Simulation summary

According to DFT-r2SCAN, an iridium-for-platinum substitution (IrPt) in Cr3Si-type Mo3Pt (Ir doping level: 25%) (remark: doubtful) has a mean density of states in a window of roughly ±0.4 eV centred on E_F of 1.008 states/eV per atom.
At the DFT-HSE06 level, a neutral Rh vacancy in TiRhCu4 in F-43m (24-atom cell) shows a mean density of states in a window of roughly ±0.4 eV centred on E_F of 0.429 states/eV per atom.
According to HSEsol, orthorhombic Au1 Mg4 P4 Pd9 in #65 (middle dopant–dopant configuration) has a mean density of states in a window of roughly ±0.4 eV centred on E_F of 0.183 states/eV per atom.
At the DFT-HSE06 level, orthorhombic Cr1 Cu2 Ti6 V6 in #69 shows a mean density of states in a window of roughly ±0.4 eV centred on E_F of 0.856 states/eV per atom and a formation energy referenced to the I4/mmm phases of Ti2V2Cu and Ti2V2Cr of 11.88 meV per atom.
At the SOGGA level, Mo substituting for Hf (13-fold site) in Hf4Pd in I4/mmm (1 in 20) shows a mean density of states in a window of roughly ±0.4 eV centred on E_F of 0.993 states/eV per atom.
According to DFT-r2SCAN, monoclinic Ga6 In1 N2 P2 Sb3 in #8 has a mean density of states in a window of roughly ±0.4 eV centred on E_F of 0.103 states/eV per atom.
At the rev-vdW-DF2 level, MgAg11Bi4Se16 in I-4m2 shows a mean density of states in a window of roughly ±0.4 eV centred on E_F of 0.565 states/eV per atom.
According to HISS, a neutral Ga-on-Sc antisite (next to 4 Ga, 1 Pd and 3 Rh) in Sc4RhPdGa2 in R-3m (32-atom cell) has a mean density of states in a window of roughly ±0.4 eV centred on E_F of 0.435 states/eV per atom.
According to DFT-PBEsol, a neutral vacant indium site (VIn) (next to 12 Cu, 1 In and 3 Sn) in trigonal Cu8 In3 Sn1 in #156 (36-atom simulation cell) has a mean density of states in a window of roughly ±0.4 eV centred on E_F of 0.287 states/eV per atom.
According to DFT-PBEsol, a neutral vacant arsenic site (VAs) in trigonal As2 Cu2 Y1 in #164 (30-atom simulation cell) has a mean density of states in a window of roughly ±0.4 eV centred on E_F of 0.349 states/eV per atom.
At the DFT-PBEsol level, a neutral vacant palladium site (VPd) (5-fold site) in tetragonal As4 Au1 La2 Pd3 in #115 (30-atom simulation cell) shows a mean density of states in a window of roughly ±0.4 eV centred on E_F of 0.396 states/eV per atom.
At the r2SCAN+rVV10 level, Fe substituting for Ti in TiS in P63/mmc (1 in 18) (remark: doubtful: the cells may be in different spin or electronic states, so their differences needn't come from the stated change) shows a mean density of states in a window of roughly ±0.4 eV centred on E_F of 0.567 states/eV per atom and a net magnetic moment of the simulation cell (spin only) of 4.346 μB.